According to DFT-PBEsol, BaSr$_2$RhO$_5$ [Immm, no. 71] has a DOS near E$_F$ (about ±0.4 eV) of 0.421 states/eV per atom, a spin polarisation near the Fermi level of -2.51 % and a highest spin moment of any atom of 0.084 μB.
According to DFT (LDA), Nb$_\text{Ta}$ in TiTaIr$_2$ [P4/mmm, no. 123] (1/8 substitution) has a DOS near E$_F$ (about ±0.4 eV) of 0.618 states/eV per atom.
At the AM05 level, Co$_7$NiCu$_4$ [P3m1, no. 156] shows a DOS near E$_F$ (about ±0.4 eV) of 0.882 states/eV per atom, a spin polarisation near the Fermi level of -36.67 % and a highest spin moment of any atom of 1.549 μB.
According to DFT (r2SCAN), Ta$_\text{Zr}$ (3-fold site) in Zr$_3$AlC$_2$ MAX phase [P6$_3$/mmc, no. 194] (1/24 substitution) has a DOS near E$_F$ (about ±0.4 eV) of 0.263 states/eV per atom.
At the hybrid DFT (HSE06) level, Mn7O12Y [Im-3] (remark: not the ground state) shows a DOS near E$_F$ (about ±0.4 eV) of 0.110 states/eV per atom, a spin polarisation near the Fermi level of 100 % and a highest spin moment of any atom of 3.646 μB.
At the TM level, Pd$_8$TeS [P$\bar{4}$, no. 81] shows a DOS near E$_F$ (about ±0.4 eV) of 0.530 states/eV per atom and a ΔE$_{mix}$ vs. P$\bar{4}$21c Pd$_4$S and P$\bar{4}$21c Pd$_4$Te of 1.986 meV per atom.
According to HSEsol, Ga substituting for Al in Ag5Al2 [P-1] (1 in 8) has a DOS near E$_F$ (about ±0.4 eV) of 0.238 states/eV per atom.
According to DFT-PBEsol, Zn$_\text{Ge}$ in Fe$_3$Ge [Pm$\bar{3}$m, no. 221] (x_Zn = 12.5%) has a DOS near E$_F$ (about ±0.4 eV) of 0.799 states/eV per atom, a spin polarisation near the Fermi level of -47.99 %, a total magnetization of the cell of 51.6 μB and a highest spin moment of any atom of 2.235 μB.
At the BEEF-vdW level, Mo substituting for Nb in Nb3Rh [Pm-3n] (1 in 24) shows a DOS near E$_F$ (about ±0.4 eV) of 0.978 states/eV per atom.
According to hybrid DFT (HSE06), neutral Va$_\text{Al}$ (14-fold site) in Ru$_2$PtAl$_3$ [Cmmm, no. 65] (supercell of 24 atoms) has a DOS near E$_F$ (about ±0.4 eV) of 0.376 states/eV per atom.
According to DFT-PBEsol, FePt2Sn4 [P-1] has a DOS near E$_F$ (about ±0.4 eV) of 0.497 states/eV per atom and a highest spin moment of any atom of 2.290 μB.
At the hybrid DFT (HSE06) level, In$_\text{Ge}$ (site 1 of 6) in SnGe$_{15}$ [P$\bar{4}$2m, no. 111] (x_In = 6.67%) shows a DOS near E$_F$ (about ±0.4 eV) of 0.116 states/eV per atom.
At the r²SCAN+rVV10 level, C15 LaRh$_2$ [Fd$\bar{3}$m, no. 227] (remark: doubtful: the average over energy may be far from the value at the Fermi level itself, and can even change the other way) shows a DOS near E$_F$ (about ±0.4 eV) of 0.657 states/eV per atom.
At the hybrid DFT (HSE06) level, neutral Sn$_\text{i}$ in Sc$_6$Sn$_2$N [Fm$\bar{3}$m, no. 225] (supercell of 36 atoms) shows a DOS near E$_F$ (about ±0.4 eV) of 0.785 states/eV per atom.
According to DFT-PBEsol, HfTiF$_6$ [Fm$\bar{3}$m, no. 225] has a DOS near E$_F$ (about ±0.4 eV) of 0.443 states/eV per atom, a spin polarisation near the Fermi level of 98.24 % and a highest spin moment of any atom of 1.328 μB.
According to EV93, a neutral Zr vacancy in Hf3Zr3VBi2 [P31m] (27-atom cell) (remark: doubtful: the average over energy may be far from the value at the Fermi level itself, and can even change the other way) has a DOS near E$_F$ (about ±0.4 eV) of 0.824 states/eV per atom.
At the optPBE-vdW level, ZrCuGa [P$\bar{6}$m2, no. 187] shows a DOS near E$_F$ (about ±0.4 eV) of 0.489 states/eV per atom.
At the hybrid DFT (HSE06) level, Sn substituting for Si in VSi2 [I4/mmm] (1 in 18) shows a DOS near E$_F$ (about ±0.4 eV) of 0.319 states/eV per atom.
According to hybrid DFT (HSE06), O$_\text{N}$ in Ti$_2$N [P$\bar{3}$m1, no. 164] (1/9 substitution) has a DOS near E$_F$ (about ±0.4 eV) of 0.544 states/eV per atom.
At the LDA (VWN) level, D1a TiCu$_4$ shows a DOS near E$_F$ (about ±0.4 eV) of 0.564 states/eV per atom.
According to DFT-PBEsol, Ge$_\text{P}$ (site 4 of 8) in Ta$_3$Nb$_5$P$_8$ [Cm, no. 8] (1/16 substitution) has a DOS near E$_F$ (about ±0.4 eV) of 0.334 states/eV per atom.
At the DFT-PBEsol level, neutral C$_\text{i}$ in La$_3$SnO$_2$ [I4/mmm, no. 139] (supercell of 30 atoms) shows a DOS near E$_F$ (about ±0.4 eV) of 0.368 states/eV per atom.
According to BEEF-vdW, Pt$_7$Sn [Fm$\bar{3}$m, no. 225] has a DOS near E$_F$ (about ±0.4 eV) of 0.997 states/eV per atom.
According to SG4, Ta substituting for Hf in HfTiCu [P4/mmm] (1 in 8) has a DOS near E$_F$ (about ±0.4 eV) of 0.768 states/eV per atom.